{"compound": "Cu2O(100) with 5.6 bridging OH per nm² (a model of copper's native oxide)", "system": "reaction O-H* + Ru(tmm)(CO)3 → O-Ru(CO)3(tmm·H)* (Ru(tmm)(CO)3 = tricarbonyl(trimethylenemethane)ruthenium), 1.43 nm² cell, gas at 10 Pa", "method": "transition-state theory on r2SCAN+rVV10", "remark": "this method missed its lab check on sticking probabilities; with estimated vibrations", "Arrhenius activation energy of the reaction from the adsorbed state (250 °C) [eV]": 0.86, "log10 of the prefactor of the reaction from the adsorbed state in s⁻¹ (250 °C)": 12.3, "log10 of the rate constant of the reaction from the adsorbed state in s⁻¹ (250 °C)": 4.0, "log10 of the reverse rate constant in s⁻¹ (250 °C)": 5.5, "log10 of the forward rate per site in s⁻¹, ignoring the reverse reaction (250 °C)": -3.0}
{"compound": "amorphous Al2O3 film surface with an areal OH density of 7.2/nm²", "system": "reaction O-H* + MoCl5 → O-MoCl4* + HCl at a full inhibitor layer of iodoethane (bound by EtI + H* → C2H5* + HI; 4.5 per nm²), less one molecule per cell,, 1.11 nm² surface unit cell, gas-phase pressure of 10 Pa", "method": "transition-state theory on r2SCAN+rVV10", "remark": "not checked against measurements; one patch of a glass that a learned potential made; the slab has a lower form; with estimated vibrations", "Arrhenius activation energy of the reaction from the adsorbed state (400 °C) [eV]": 0.53, "log10 of the prefactor of the reaction from the adsorbed state in s⁻¹ (400 °C)": 11.6, "log10 of the rate constant of the reaction from the adsorbed state in s⁻¹ (400 °C)": 7.7, "log10 of the reverse rate constant in s⁻¹ (400 °C)": 8.0, "log10 of the reaction probability per collision (400 °C)": -4.5}
{"compound": "bare Mo(110)", "system": "reaction [CH3O3S]* + Mo(CO)6 → [CH3O3S]Mo(CO)5* + CO at a full inhibitor layer of methanesulfonic acid (bound by MeSO3H → CH3SO3* + ½ H2; 5.9 per nm²), 1.54 nm² cell, gas at 10 Pa", "method": "transition-state theory on r2SCAN+rVV10", "remark": "not checked against measurements; with estimated vibrations", "Arrhenius activation energy of the reaction from the adsorbed state (250 °C) [eV]": 1.26, "log10 of the prefactor of the reaction from the adsorbed state in s⁻¹ (250 °C)": 9.0, "log10 of the rate constant of the reaction from the adsorbed state in s⁻¹ (250 °C)": -3.2, "log10 of the reverse rate constant in s⁻¹ (250 °C)": 5.2, "log10 of the reaction probability per collision (250 °C)": -16.0}
{"compound": "amorphous TiO2 film surface with an areal OH density of 4.1/nm²", "system": "reaction Ru(tmm)(CO)3 → Ru(tmm)(CO)2* + CO (Ru(tmm)(CO)3 = tricarbonyl(trimethylenemethane)ruthenium) at a full inhibitor layer of acetylacetone (enol) (bound by Hacac + OH* → C5H7O2* + H2O; 2.0 per nm²), less one molecule per cell,, 1.46 nm² surface unit cell, gas-phase pressure of 10 Pa", "method": "transition-state theory on optB88-vdW//r2SCAN+rVV10", "remark": "not checked against measurements; from a constrained structure, not a true saddle; one patch of a glass that a learned potential made; with estimated vibrations", "Arrhenius activation energy of the reaction from the adsorbed state (250 °C) [eV]": 1.81, "log10 of the rate constant of the reaction from the adsorbed state in s⁻¹ (250 °C)": -4.7, "log10 of the reverse rate constant in s⁻¹ (250 °C)": 6.2, "log10 of the reaction probability per collision (250 °C)": -14.0}
{"compound": "TiN (100), bare", "system": "reaction SiH3(nBu) → SiH2(nBu)* + H* (SiH3(nBu) = butylsilane), 1.16 nm² surface unit cell, gas-phase pressure of 10 Pa", "method": "transition-state theory on r2SCAN+rVV10", "remark": "this method missed its lab check on sticking probabilities", "Arrhenius activation energy of the reaction from the adsorbed state (250 °C) [eV]": 1.01, "log10 of the prefactor of the reaction from the adsorbed state in s⁻¹ (250 °C)": 14.5, "log10 of the rate constant of the reaction from the adsorbed state in s⁻¹ (250 °C)": 4.7, "log10 of the reverse rate constant in s⁻¹ (250 °C)": 8.7, "log10 of the reaction probability per collision (250 °C)": -3.2}
{"compound": "amorphous Si3N4 with 4.3 NH2 and 4.3 NH per nm²", "system": "reaction tBuCOOH → O2CtBu* + H* (by O-H scission, opening one of the surface's Si-N bonds; tBuCOOH = pivalic acid), 1.16 nm² cell, gas at 10 Pa", "method": "transition-state theory on ωB97M-V//r2SCAN+rVV10", "remark": "r2SCAN+rVV10 missed its lab check on sticking probabilities; its edge-sharing tetrahedra may be unusually reactive; one patch of a glass that a learned potential made; the slab has a lower form", "Arrhenius activation energy of the reaction from the adsorbed state (250 °C) [eV]": 0.42, "log10 of the rate constant of the reaction from the adsorbed state in s⁻¹ (250 °C)": 8.3, "log10 of the reverse rate constant in s⁻¹ (250 °C)": 4.6, "log10 of the forward rate per site in s⁻¹, ignoring the reverse reaction (250 °C)": 3.8}
{"compound": "clean ruthenium (0001) surface", "system": "reaction [C2H3O2]* + Ru(C6H6)(chd) → [C2H3O2]Ru(C6H6)* + chd (Ru(C6H6)(chd) = (benzene)(1,3-cyclohexadiene)ruthenium) at a full inhibitor layer of acetic acid (bound by AcOH → C2H3O2* + ½ H2; 7.6 per nm²), 1.57 nm² surface unit cell, gas-phase pressure of 10 Pa", "method": "transition-state theory on r2SCAN+rVV10", "remark": "not checked against measurements; from a constrained structure, not a true saddle; the true top may be higher; with estimated vibrations", "Arrhenius activation energy of the reaction from the adsorbed state (250 °C) [eV]": 2.92, "log10 of the prefactor of the reaction from the adsorbed state in s⁻¹ (250 °C)": 12.9, "log10 of the rate constant of the reaction from the adsorbed state in s⁻¹ (250 °C)": -15.2, "log10 of the reaction probability per collision (250 °C)": -30.6}
{"compound": "methylated a-SiO2 slab modeling SiOCH, bearing 2.8 Si-CH3 groups and 1.4 OH groups per nm²", "system": "reaction O-H* + APTES → O-Si(OEt)2(C3H8N)* + EtOH (APTES = (3-aminopropyl)triethoxysilane), 1.45 nm² surface unit cell, gas-phase pressure of 10 Pa", "method": "transition-state theory on HSE06-D3(BJ)//r2SCAN+rVV10", "remark": "r2SCAN+rVV10 missed its lab check on sticking probabilities; one patch of a glass that a learned potential made; the slab may have a lower form", "Arrhenius activation energy of the reaction from the adsorbed state (250 °C) [eV]": 1.27, "log10 of the rate constant of the reaction from the adsorbed state in s⁻¹ (250 °C)": -1.1, "log10 of the reverse rate constant in s⁻¹ (250 °C)": 2.4, "log10 of the reaction probability per collision (250 °C)": -8.3}
{"compound": "amorphous HfO2 film surface with an areal OH density of 6.7/nm²", "system": "reaction O-H* + HfCl4 → O-HfCl3* + HCl at a full inhibitor layer of bis(dimethylamino)dimethylsilane (bound by SiMe2(NMe2)2 + H* → SiC4H12N* + C2H7N; 1.7 per nm²), 1.19 nm² surface unit cell, gas-phase pressure of 10 Pa", "method": "transition-state theory on HSE06-D3(BJ)//r2SCAN+rVV10", "remark": "not checked against measurements; one patch of a glass that a learned potential made; with estimated vibrations", "Arrhenius activation energy of the reaction from the adsorbed state (250 °C) [eV]": 1.56, "log10 of the rate constant of the reaction from the adsorbed state in s⁻¹ (250 °C)": -1.9, "log10 of the reaction probability per collision (250 °C)": 0.0}
{"compound": "amorphous Si2N2O with 1.7 NH2, 3.4 OH and 3.4 NH per nm²", "system": "reaction Ge2H6 → Ge2H5* + H* (with the H going to the surface's N or O, opening one of the surface's Si-N bonds), 1.18 nm² cell, gas at 10 Pa", "method": "transition-state theory on r2SCAN+rVV10", "remark": "this method missed its lab check on sticking probabilities; an unconfirmed saddle; its edge-sharing tetrahedra may be unusually reactive; one patch of a glass that a learned potential made; the saddle may be that of another motion; the slab has a lower form; with estimated vibrations", "Arrhenius activation energy of the reaction from the adsorbed state (250 °C) [eV]": 1.61, "log10 of the prefactor of the reaction from the adsorbed state in s⁻¹ (250 °C)": 11.2, "log10 of the rate constant of the reaction from the adsorbed state in s⁻¹ (250 °C)": -4.4, "log10 of the reverse rate constant in s⁻¹ (250 °C)": 1.7, "log10 of the forward rate per site in s⁻¹, ignoring the reverse reaction (250 °C)": -12.5}
{"compound": "AlN(0001) with 0.75 ML NH2 + 0.25 ML NH3 on the surface Al atoms", "system": "reaction N-H* + hexyne → N-(hexyne·H)* (hexyne = 3-hexyne), 1.00 nm² surface unit cell, gas-phase pressure of 10 Pa", "method": "transition-state theory on ωB97M-V//r2SCAN+rVV10", "remark": "r2SCAN+rVV10 missed its lab check on sticking probabilities; a higher saddle may lie on the way; a lower path may exist; the polar slab has an unscreened field", "Arrhenius activation energy of the reaction from the adsorbed state (250 °C) [eV]": 2.16, "log10 of the rate constant of the reaction from the adsorbed state in s⁻¹ (250 °C)": -9.5, "log10 of the reverse rate constant in s⁻¹ (250 °C)": -5.0, "log10 of the forward rate per site in s⁻¹, ignoring the reverse reaction (250 °C)": -17.1}
{"compound": "Si(110) at 1 ML H coverage (one H on every top-layer Si)", "system": "reaction aniline → NHPh* + H* (by N-H scission, opening one of the surface's Si-Si bonds), 1.25 nm² surface unit cell, gas-phase pressure of 10 Pa", "method": "transition-state theory on ωB97M-V//r2SCAN+rVV10", "remark": "r2SCAN+rVV10 missed its lab check on sticking probabilities", "Arrhenius activation energy of the reaction from the adsorbed state (250 °C) [eV]": 1.57, "log10 of the rate constant of the reaction from the adsorbed state in s⁻¹ (250 °C)": -3.7, "log10 of the reverse rate constant in s⁻¹ (250 °C)": -0.3, "log10 of the forward rate per site in s⁻¹, ignoring the reverse reaction (250 °C)": -11.3}
{"compound": "amorphous WO3 with 4.1 OH per nm² (a model of tungsten's native oxide)", "system": "reaction O-H* + HfCp2Cl2 → O-Hf(C5H5)2Cl* + HCl (HfCp2Cl2 = dichlorobis(cyclopentadienyl)hafnium), 1.46 nm² cell, gas at 10 Pa", "method": "transition-state theory on optB88-vdW//r2SCAN+rVV10", "remark": "r2SCAN+rVV10 missed its lab check on sticking probabilities; a lower path may exist; a structure isn't fully relaxed; one patch of a glass that a learned potential made", "Arrhenius activation energy of the reaction from the adsorbed state (250 °C) [eV]": 0.52, "log10 of the rate constant of the reaction from the adsorbed state in s⁻¹ (250 °C)": 6.7, "log10 of the reverse rate constant in s⁻¹ (250 °C)": 7.7, "log10 of the reaction probability per collision (250 °C)": -0.9}
{"compound": "bare Pt(111)", "system": "reaction Si(nPr)(OMe)3 → C6H15O3Si* + H* (by C-H scission; Si(nPr)(OMe)3 = trimethoxy(propyl)silane), 1.07 nm² cell, gas at 10 Pa", "method": "transition-state theory on optB88-vdW//r2SCAN+rVV10", "remark": "r2SCAN+rVV10 missed its lab check on sticking probabilities; its electronic state is in doubt; with estimated vibrations", "Arrhenius activation energy of the reaction from the adsorbed state (250 °C) [eV]": 0.83, "log10 of the rate constant of the reaction from the adsorbed state in s⁻¹ (250 °C)": 4.7, "log10 of the reverse rate constant in s⁻¹ (250 °C)": 5.7, "log10 of the reaction probability per collision (250 °C)": -3.3}
{"compound": "hydroxylated m-ZrO2(-111) slab carrying 4.5 bridging OH per nm²", "system": "reaction O-H* + HfCl4 → O-HfCl3* + HCl at a full inhibitor layer of butanethiol (bound by BuSH + OH* → C4H9S* + H2O; 3.0 per nm²), 1.33 nm² surface unit cell, gas-phase pressure of 10 Pa", "method": "transition-state theory on r2SCAN+rVV10", "remark": "not checked against measurements; from a constrained structure, not a true saddle; the products lie above the transition state; with estimated vibrations", "Arrhenius activation energy of the reaction from the adsorbed state (250 °C) [eV]": 1.16, "log10 of the prefactor of the reaction from the adsorbed state in s⁻¹ (250 °C)": 13.1, "log10 of the rate constant of the reaction from the adsorbed state in s⁻¹ (250 °C)": 1.9, "log10 of the reaction probability per collision (250 °C)": 0.0}
{"compound": "bare C54-phase TiSi2(001)", "system": "reaction HfCl4 → HfCl3* + Cl* at a full inhibitor layer of acetylacetone (enol) (bound by Hacac → C5H7O2* + H*; 2.6 per nm²), 1.57 nm² surface unit cell, gas-phase pressure of 10 Pa", "method": "transition-state theory on r2SCAN+rVV10", "remark": "not checked against measurements; an unconfirmed saddle; other bonds change too; the inhibitors move aside, over an unknown barrier; the slab has a lower form; with estimated vibrations", "Arrhenius activation energy of the reaction from the adsorbed state (250 °C) [eV]": 0.97, "log10 of the prefactor of the reaction from the adsorbed state in s⁻¹ (250 °C)": 13.1, "log10 of the rate constant of the reaction from the adsorbed state in s⁻¹ (250 °C)": 3.7, "log10 of the reverse rate constant in s⁻¹ (250 °C)": 9.1, "log10 of the forward rate per site in s⁻¹, ignoring the reverse reaction (250 °C)": -5.2}
{"compound": "clean tungsten (110) surface", "system": "reaction Mo(NMe2)4 → C8H23MoN4* + H* (by C-H scission; Mo(NMe2)4 = tetrakis(dimethylamido)molybdenum) at a full inhibitor layer of butanethiol (bound by BuSH → C4H9* + S* + ½ H2; 2.7 per nm²), less one molecule per cell,, 1.48 nm² surface unit cell, gas-phase pressure of 10 Pa", "method": "transition-state theory on rev-vdW-DF2//r2SCAN+rVV10", "remark": "not checked against measurements; an unconfirmed saddle; its electronic state is in doubt; with estimated vibrations", "Arrhenius activation energy of the reaction from the adsorbed state (250 °C) [eV]": 0.54, "log10 of the rate constant of the reaction from the adsorbed state in s⁻¹ (250 °C)": 3.4}
{"compound": "clean copper (111) surface", "system": "reaction MoCl5 → MoCl4* + Cl* at a full inhibitor layer of 3-hexyne (bound by hexyne → C6H9* + ½ H2; 2.7 per nm²), less one molecule per cell,, 1.48 nm² surface unit cell, gas-phase pressure of 10 Pa", "method": "transition-state theory on optB88-vdW//r2SCAN+rVV10", "remark": "not checked against measurements; an unconfirmed saddle; the inhibitors move aside, over an unknown barrier; with estimated vibrations", "Arrhenius activation energy of the reaction from the adsorbed state (400 °C) [eV]": 0.23, "log10 of the rate constant of the reaction from the adsorbed state in s⁻¹ (400 °C)": 11.5, "log10 of the reverse rate constant in s⁻¹ (400 °C)": 12.5, "log10 of the forward rate per site in s⁻¹, ignoring the reverse reaction (400 °C)": 4.1}
{"compound": "amorphous Ta2O5 film surface with an areal OH density of 4.7/nm²", "system": "reaction [C6H5N]H* + Ru(EtCp)2 → [C6H5N]Ru(EtCp)* + EtCpH (Ru(EtCp)2 = bis(ethylcyclopentadienyl)ruthenium) at a full inhibitor layer of aniline (bound by aniline + OH* → C6H6N* + H2O; 3.9 per nm²), 1.27 nm² surface unit cell, gas-phase pressure of 10 Pa", "method": "transition-state theory on ωB97M-V//r2SCAN+rVV10", "remark": "not checked against measurements; a higher saddle may lie on the way; a spectator ligand has slipped on or left its metal; an unconfirmed saddle; one patch of a glass that a learned potential made; the slab has a lower form; with estimated vibrations", "Arrhenius activation energy of the reaction from the adsorbed state (250 °C) [eV]": 4.28, "log10 of the rate constant of the reaction from the adsorbed state in s⁻¹ (250 °C)": -29.2, "log10 of the reverse rate constant in s⁻¹ (250 °C)": 8.1, "log10 of the reaction probability per collision (250 °C)": -40.1}
{"compound": "w-CoO(0001) with a bridging OH density of 5.7 × 10¹⁴ cm⁻² (Co native oxide model)", "system": "reaction O-H* + MoO2Cl2 → O-MoO2Cl* + HCl, 1.40 nm² surface unit cell, gas-phase pressure of 10 Pa", "method": "transition-state theory on r2SCAN+rVV10", "remark": "this method missed its lab check on sticking probabilities; a lower path may exist; a structure isn't fully relaxed; includes a rearrangement of the surface; other bonds change too", "Arrhenius activation energy of the reaction from the adsorbed state (250 °C) [eV]": 1.39, "log10 of the prefactor of the reaction from the adsorbed state in s⁻¹ (250 °C)": 12.1, "log10 of the rate constant of the reaction from the adsorbed state in s⁻¹ (250 °C)": -1.3}
{"compound": "bare WC(0001), ending in W", "system": "reaction Ru(EtCp)2 → C14H17Ru* + H* (by C-H scission; Ru(EtCp)2 = bis(ethylcyclopentadienyl)ruthenium), 0.88 nm² surface unit cell, gas-phase pressure of 10 Pa", "method": "transition-state theory on optB88-vdW//r2SCAN+rVV10", "remark": "r2SCAN+rVV10 missed its lab check on sticking probabilities; crowded by its periodic images; the adsorbed molecule has a nearly broken bond", "Arrhenius activation energy of the reaction from the adsorbed state (250 °C) [eV]": 0.44, "log10 of the rate constant of the reaction from the adsorbed state in s⁻¹ (250 °C)": 9.8}
{"compound": "4H-SiC(0001), with one H on each top Si atom", "system": "reaction Si-H* + MoO2Cl2 → Si-(MoO2Cl2·H)*, 0.98 nm² cell, gas at 10 Pa", "method": "transition-state theory on ωB97M-V//r2SCAN+rVV10", "remark": "r2SCAN+rVV10 missed its lab check on sticking probabilities; on the hexagonally stacked one of this polytype's two terraces", "Arrhenius activation energy of the reaction from the adsorbed state (250 °C) [eV]": 1.18, "log10 of the rate constant of the reaction from the adsorbed state in s⁻¹ (250 °C)": 0.2, "log10 of the reverse rate constant in s⁻¹ (250 °C)": -4.0, "log10 of the forward rate per site in s⁻¹, ignoring the reverse reaction (250 °C)": -9.4}